DFT results

| Crystal | Symmetry | Case | Theory | Remark | Result |
|---|---|---|---|---|---|
| ordered MoS₀.₅Se₁.₅ | No. 156 | neutral Se vacancy defect (site 3 of 3), 24 atoms per supercell | r²SCAN+rVV10 | - | calculated highest occupied to lowest unoccupied eigenvalue gap 0.102 eV |
| CoOsF6 | R-3 | Au substituting for Co, 1 in 4 | PBEsol | - | calculated highest occupied to lowest unoccupied eigenvalue gap 0.000 eV |
| Ga₆N₄PAs | No. 156 | - | PBEsol+D3(BJ) | - | calculated highest occupied to lowest unoccupied eigenvalue gap 0.000 eV |
| In₃GaAl₃P₇ | No. 8 | neutral P vacancy defect (site 3 of 7), 42 atoms per supercell | PBEsol | doubtful: it relaxed to a cell whose proportions differ from the given one's by over 8% | calculated highest occupied to lowest unoccupied eigenvalue gap 0.000 eV |
| HgZnSeTe | No. 156 | neutral Hg-on-Zn antisite defect (next to 4 Te), 32 atoms per supercell | AM05 | - | calculated highest occupied to lowest unoccupied eigenvalue gap 0.000 eV |
| CdHg2SeTe2 | I-4m2 | - | PBEsol | - | calculated highest occupied to lowest unoccupied eigenvalue gap 0.000 eV |
| MgPb2Sn2S5 | R3m | As substituting for S (site 3 of 5), 1 in 15 | r2SCAN | - | calculated highest occupied to lowest unoccupied eigenvalue gap 0.000 eV |
| orthorhombic SrSnO3 | Pnma | Cr substituting for Sn, 1 in 8 | vdW-DF-cx | - | calculated highest occupied to lowest unoccupied eigenvalue gap 0.047 eV |
| barium tungstate | No. 15 | Pd substituting for W, 1 out of 4 | RS-DDH | - | calculated highest occupied to lowest unoccupied eigenvalue gap 3.727 eV |
| Ge₇Si₅ | No. 6 | neutral native Si interstitial, 24 atoms per supercell | HSE06 | - | calculated highest occupied to lowest unoccupied eigenvalue gap 0.000 eV |
| Sc₂GaAl₅N₈ | No. 8 | neutral Al vacancy defect (site 4 of 4), 64 atoms per supercell | DD-r²SCANH | - | calculated highest occupied to lowest unoccupied eigenvalue gap 2.259 eV; total magnetization of the cell 3 μB; maximum atom-resolved spin moment 0.581 μB |
| Ca₃ZnMnO₆ | No. 167 | In substituting for Zn, 1 out of 4 | HSE06 | not the ground state | calculated highest occupied to lowest unoccupied eigenvalue gap 1.211 eV; total magnetization of the cell 11 μB; maximum atom-resolved spin moment 2.939 μB |